{"formula": "ZnCdHg2S4", "sg": "I-42m", "xc": "r2SCAN", "ΔHf [eV atom⁻¹]": -0.5}
{"formula": "Mg2Si2As3P", "sg": "C2", "xc": "r2SCAN", "ΔHf [eV atom⁻¹]": -0.4}
{"formula": "Sc24CsAs20Te8", "sg": "P3m1", "xc": "r2SCAN", "ΔHf [eV atom⁻¹]": -1.5}
{"formula": "Zr2GaSbTe2", "sg": "P-4m2", "xc": "r2SCAN", "ΔHf [eV atom⁻¹]": -0.9}
{"formula": "WTi4Sc3N8", "sg": "Cm", "xc": "r2SCAN", "ΔHf [eV atom⁻¹]": -1.8}
{"formula": "Ti3Si21N32", "sg": "P-6", "xc": "HSE06", "ΔHf [eV atom⁻¹]": -1.2}
{"formula": "Zr2Sb2O7", "sg": "C2/c", "xc": "r2SCAN", "ΔHf [eV atom⁻¹]": -2.6}
{"formula": "AlB3O6", "sg": "C2/m", "xc": "r2SCAN+rVV10", "ΔHf [eV atom⁻¹]": -2.7}
{"formula": "PtPd2Rh4", "sg": "R3m", "xc": "r2SCAN", "ΔHf [eV atom⁻¹]": 0.0}
{"formula": "HgTbCsSe3", "sg": "Cmcm", "xc": "r2SCAN+rVV10", "ΔHf [eV atom⁻¹]": -1.5}
{"formula": "YCsS2", "sg": "R-3m", "xc": "r2SCAN+rVV10", "ΔHf [eV atom⁻¹]": -2.2}
{"formula": "Ba4AgSc2O7Br2", "sg": "I4mm", "xc": "r2SCAN+rVV10", "ΔHf [eV atom⁻¹]": -2.9}
{"formula": "Al2Sr2O5", "sg": "Ima2", "xc": "r2SCAN", "ΔHf [eV atom⁻¹]": -3.2}
{"formula": "Mo2Ti3Si3C", "sg": "P6_3/mcm", "xc": "r2SCAN", "ΔHf [eV atom⁻¹]": -0.8}
{"formula": "ZrSb3", "sg": "P21/m", "xc": "r2SCAN+D3", "ΔHf [eV atom⁻¹]": -0.4}
{"formula": "GaPtMgLi", "sg": "P-3m1", "xc": "PBEsol", "ΔHf [eV atom⁻¹]": -0.6}
{"formula": "Zr2HfCaC2N2", "sg": "R3m", "xc": "r2SCAN", "ΔHf [eV atom⁻¹]": -1.4}
{"formula": "V3Sc2O8", "sg": "P-1", "xc": "r2SCAN+U", "ΔHf [eV atom⁻¹]": -3.1}
{"formula": "Zr3ScC2", "sg": "P2/m", "xc": "r2SCAN", "ΔHf [eV atom⁻¹]": -0.7}
{"formula": "InNb8Na", "sg": "Pmma", "xc": "r2SCAN+rVV10", "ΔHf [eV atom⁻¹]": 0.0}
{"formula": "Au2Pt10Zr3", "sg": "P3m1", "xc": "PBEsol", "ΔHf [eV atom⁻¹]": -0.8}
{"formula": "IrIn6O12", "sg": "R-3", "xc": "r2SCAN+rVV10", "ΔHf [eV atom⁻¹]": -1.6}
{"formula": "MgSc2Zr2N5", "sg": "I4/mmm", "xc": "PBEsol", "ΔHf [eV atom⁻¹]": -1.8}
{"formula": "MoTi8C6Sb2", "sg": "Cm", "xc": "r2SCAN", "ΔHf [eV atom⁻¹]": -0.8}
{"formula": "magnesium orthophosphate", "sg": "P2_1/c", "xc": "HSEsol", "ΔHf [eV atom⁻¹]": -2.8, "measured": "Mg3(PO4)2 (farringtonite, P21/c): formation enthalpy -3745.1 kJ/mol, or -2.9858 eV/atom (298.15 K)"}
{"formula": "SnPbSe2", "sg": "P4mm", "xc": "vdW-DF3-opt2", "ΔHf [eV atom⁻¹]": -0.5}
{"formula": "Zr4SiC3", "sg": "P63/mmc", "xc": "r2SCAN", "ΔHf [eV atom⁻¹]": -0.9}
{"formula": "TiZrCuO5", "sg": "P2_12_12_1", "xc": "r2SCAN+U+rVV10", "ΔHf [eV atom⁻¹]": -2.9}
{"formula": "V3Co2B4", "sg": "Immm", "xc": "r2SCAN", "ΔHf [eV atom⁻¹]": -0.6}
{"formula": "Pt8CdBa15O24", "sg": "Pm", "xc": "r2SCAN", "ΔHf [eV atom⁻¹]": -2.1}
{"formula": "Sr3MnFeO6", "sg": "Cmcm", "xc": "r2SCAN+U", "ΔHf [eV atom⁻¹]": -2.6}
{"formula": "Ga26TlSbAs26", "sg": "F-43m", "xc": "r2SCANh", "ΔHf [eV atom⁻¹]": -0.4}